DFT results

crystal	space group	system	theory	remark	result
bare W(110) plus 14.2 O/nm²	-	one impact of a neutral 15 eV Ar atom, incident along the normal, aimed at a point 0.1 Å from the middle of the widest gap between the top atoms, on a line that passes 1.47 Å from O 1.2 Å above the top and 1.59 Å from O 1.2 Å above the top, slab at 0 K, depths below the host's highest atom, negative above it	r²SCAN molecular dynamics	one trajectory, not a mean	kinetic energy of the slab (at 235.3 fs) 2.35 eV
OH-functionalized amorphous Ta2O5 at 4.7 OH/nm²	-	etch step HF(g) → F (on 1 Ta) + H (on 1 OH) (HF splitting its H-F bond, starting over Ta and O), cell area 1.27 nm²	r²SCAN+rVV10	one patch of a glass that a learned potential made; the surface is metastable, as it has a lower form	F-H distance at the transition state (a bond that the reaction breaks) 1.04 Å
Al(C2H5)2(Cp)* ⟶ Al(C2H5)(Cp)* + C2H5* on Al/Ru-terminated RuAl (110)	-	-	rev-vdW-DF2	this method missed its lab check	energy of the transition state relative to the gas-phase reactant -3.15 eV
amorphous InGaO_x (In/Ga = 3/1)	-	O atom (bonded to 2 In and 1 Ga; to 3 In and 1 Ga without the defect; 2.62 Å from the defect) at an O vacancy (charge 0; the missing O was bonded to 3 In and 1 Ga; nearest metals In at 1.5 Å, In at 2.4 Å, Ga at 2.5 Å, In at 2.6 Å and In at 2.8 Å)	HSE06 on r²SCAN geometries	such values missed their lab check; a learned potential made the glass; it may ionize in a larger cell; includes a lasting rearrangement of the glass; the sign means little, as η is near 1	quadrupole coupling C_Q of ¹⁷O -3.31 MHz
diamond-cubic Ge	Fd-3m	Mg on Ge's site, at the measured lattice, charge -2, Td symmetry, local vibrational mode: the only one, 3-fold degenerate	DFT-r2SCAN	the cell may be too small	isotope shift of the harmonic wavenumber (²⁶Mg in place of ²⁴Mg at the defect's Mg) -10.5 cm-1
amorphous GaZnO_x (Ga/Zn = 1/5)	-	Zn atom (bonded to 4 O; 3.06 Å from the defect) at interstitial H (charge +1; as a hydroxyl; nearest metals Zn at 2.3 Å, Zn at 2.3 Å, Zn at 2.5 Å, Zn at 2.6 Å and Zn at 2.6 Å)	HSE06 on r²SCAN geometries	such values missed their lab check; a learned potential made the glass	quadrupole coupling C_Q of ⁶⁷Zn 16.2 MHz
ZrO2(-111) (monoclinic, hydroxylated, 4.5 bridging OH/nm²)	-	band of the bend of OH bonded to two Zr (the higher in wavenumber of 2 such; one mode per cell) at the reacting site before the step O-HfCl3* + H2O → O-HfCl2(OH)* + HCl (earlier: HfCl4 binds at O-H and loses Cl as HCl), 1.3 nm² surface cell	DFT-PBEsol	such values missed their lab check in r2SCAN+rVV10	harmonic wavenumber 808 cm-1
scission of surface-bound CHCHCCHC into surface-bound CHCCHC and CH on Ir(100)	-	-	r²SCAN+rVV10//rev-vdW-DF2	the same calculation in rev-vdW-DF2 missed its lab check	activation barrier from the adsorbed reactant 1.28 eV